Calculated properties

| crystal | case | functional | remark | bond dissociation energy (BDE) at 0 K [eV] |
|---|---|---|---|---|
| dissociation of CF3CO into CF3C and O in the gas phase | parent molecule: trifluoroacetyl radical | PBE0-D3(BJ)//ωB97X-D3(BJ) | not checked against measurements | 8.12 |
| gas-phase dissociation Me2SO → CH3SO + CH3 | parent molecule: dimethyl sulfoxide | r²SCAN-D4//ωB97X-D3(BJ) | not checked against measurements | 1.99 |
| dissociation of C2H into CH and C in the gas phase | parent molecule: ethynyl radical | PBE0-D3(BJ)//ωB97X-D3(BJ) | not checked against measurements | 7.73 |
| gas-phase dissociation BHMeCl → BMeCl + H | - | PBE0-D3(BJ)//ωB97X-D3(BJ) | not checked against measurements | 4.25 |
| removal of one hydrogen atom from a free CF3CH=CHCF3 molecule to leave CF3CHCCF3 | parent molecule: (E)-1,1,1,4,4,4-hexafluoro-2-butene | ωB97M-V//ωB97X-D3(BJ) | not checked against measurements | 4.93 |
| the gas-phase dissociation SnMeEt → SnEt + CH3 | - | CCSD(T)//ωB97X-D3(BJ) | not checked against measurements | 2.38 |
| the gas-phase dissociation NEtMe → NEt + CH3 | parent molecule: ethylmethylaminyl radical | B2GP-PLYP-D3(BJ)//ωB97X-D3(BJ) | not checked against measurements | 3.04 |
| dissociation of WHCl2 into WHCl and Cl in the gas phase | - | r²SCAN-D4//ωB97X-D3(BJ) | not checked against measurements | 4.55 |